Calculated properties

At the DD-PBE0 level, O_i in amorphous InGaZnO4 with a low mass density of 5.53 g/cm³ (at a site where it rests at charge 0 as a peroxide ion, with O bonded to Ga at 1.87 Å, Zn at 1.95 Å, and O bonded to Zn at 1.96 Å, Zn at 2.19 Å) (remark: a learned potential made the glass; not checked against measurements, and a related check on crystals missed; a single hole may be bound too weakly; one site in one model; includes a lasting rearrangement of the glass) shows an effective U of the defect of -0.24 eV.
According to r2SCAN meta-GGA, the recoil ejection of GeH from the surface of Si0.5Ge0.5(100):OH,H with OH at the Si and H at the Ge of each dimer, alternating sides of the row (kick along the outward normal to the group GeH as a whole, which has 2 Ge-Ge and 1 Ge-Si bonds to the surface and whose Ge lies 2.09 Å below the highest atom, 1.22 nm² cell at 0 K) (remark: not checked against measurements) has an energy cost of removing a neutral GeH group with both fragment and surface held rigid of 5.87 eV.
At the HSE06 ΔSCF on r2SCAN geometries level, an In atom (with a share of the trapped electrons; neighbours O at 2.08, 2.26 and 2.45 Å; H at 2.03 Å; nearest metal Ga at 2.71 Å; 1.5 Å from the defect) at an O vacancy with one H 2.7 Å away (charge -1; as H on metal; the missing O was bonded to 2 In and 1 Ga; the metals nearest to the vacant site are In at 1.5 Å, Ga at 1.7 Å, In at 2.9 Å, Zn at 3.2 Å and In at 3.3 Å) in amorphous In-Ga-Zn oxide (In:Ga:Zn = 3:1:1) (remark: not checked against measurements; a learned potential made the glass; metals trap two of the electrons, and in HSE06 such forms are almost never as stable as charge +1; includes a lasting rearrangement of the glass; without the cell's charged background, about 0.2 eV higher per unit of positive charge) shows a ΔBE(In 3d) relative to the In mean in the defect-free film of -0.10 eV.
According to rev-vdW-DF2, the reaction CNH2* → CNH* + H* on Al-terminated D023-ZrAl3(110) has a TS N···H distance (bond cleavage) of 1.61 angstrom, a magnitude of the TS imaginary frequency with the slab atoms held fixed of 888 cm-1, a transition-state net Bader charge of the adsorbate of -2.19 e and a zero-point energy contribution to the forward activation barrier of -0.23 eV.
According to r2SCAN+rVV10, an isolated slab with 6 metal-atom layers built from bulk P21/c ZrO2 in the (-111) orientation (with 2 H2O taken up on each face, doped with 1 La for Zr and 1 interstitial H per 44 Å² cell, dopants in the middle layers) (remark: not checked against measurements) has an avg. effective CN of La of 6.8, an average bond length around lanthanum of 2.371 angstrom, a mean Bader charge qB of lanthanum of 2.15 e, a minimum La–H distance of 2.88 angstrom and a mean per-bond change in bond vector at large distances from the dopants of 0.05 angstrom.
According to HSE06//r2SCAN+rVV10, the removal of one surface atom as SiF2(g) on Si(111) bearing one F per top Si atom, following adsorption of 10.4 F per nm² (1.15 nm² cell) (remark: not checked against measurements; a rebuilt layer, which a real surface needn't reach; an upper bound) has a removal energy at the easiest site found, with any ligands taken from the surface of 1.23 eV.
According to B3LYP-D4/C-PCM with no outer waters, the uncharged aqueous species [Al(C2H4NO2)3] (octahedral, singlet, ligand bound by 3 amine N and 3 carboxyl O; ligand, in any protonation state: glycinate) has a largest harmonic vibrational wave number ν̃ of 3542 cm-1.
At the HSE06 hybrid DFT level, Sc/W co-substituted HfO2 (monoclinic, P21/c) with cation fractions of 12.5% and 6.25%, respectively (stress-free, one quasi-random Hf26Sc4W2O64 cell) shows a one third of the trace of the static dielectric tensor at fixed strain of 18.3, a smallest principal static relative permittivity, strain-clamped of 14.9, a middle eigenvalue of the static dielectric tensor at fixed strain of 18.8 and a highest principal component of the static clamped-strain permittivity of 21.1.
At the PBE0-D3(BJ)//ωB97X-D3(BJ) level, the gas-phase dissociative electron attachment e⁻ + YH(OiPr)2 → Y(OiPr)2⁻ + H (remark: not checked against measurements) shows a thermochemical threshold Eth(0 K) of 2.03 eV.
According to r2SCAN meta-GGA, an In atom (neighbours O at 2.08, 2.10, 2.15, 2.23, 2.25 and 2.43 Å; nearest metal Zn at 2.83 Å; 2.58 Å from the defect) at interstitial H (charge +1; as a hydroxyl; nearest metals In at 2.6 Å, Ga at 2.6 Å, In at 2.7 Å, In at 3.1 Å and In at 3.2 Å) in a-InGaZnO (In:Ga:Zn = 2:1:3) (remark: such values missed their lab check, which had only other elements; a learned potential made the glass; includes a lasting rearrangement of the glass) has a ¹¹⁵In C_Q of 253 MHz and a η (EFG) of 0.59.
According to r2SCAN meta-GGA, a Ga atom (bonded to 4 O; 3.58 Å from the defect) at an O vacancy (charge +2; the missing O was bonded to 2 In, 1 Ga and 1 Zn; nearest metals In at 2.3 Å, In at 2.3 Å, Ga at 2.3 Å, Zn at 2.4 Å and Ga at 3.6 Å) in a-InGaZnO (In:Ga:Zn = 3:2:1) (remark: such values missed their lab check; a learned potential made the glass; includes a lasting rearrangement of the glass) has a gallium-71 quadrupolar coupling C_Q of 25.0 MHz and a η (EFG) of 0.65.
At the PBEsol ΔSCF on r2SCAN+rVV10 geometries level, a surface O atom (bonded to Mo of the adsorbate; 3.0 Å above the adsorbate-free surface's top heavy atom) beside reacted MoF6 (split into F5MoO (with O from the slab, on In) and F (on In)) on fluorinated (111) surface of cubic bixbyite In2O3 with 3.4 bridging F atoms per nm² (coverage 0.56 per nm²) (remark: its lab check passed, but had no case like this; other products may be lower; less sure, as electrons probably drifted into a level that the hole pulls down) shows an O 1s core-level binding energy (CLBE, from the surface's pre-adsorption vacuum level, aligned to one measured peak) of 537.55 eV and an EB(O 1s) − EB(substrate O 1s) of 1.96 eV.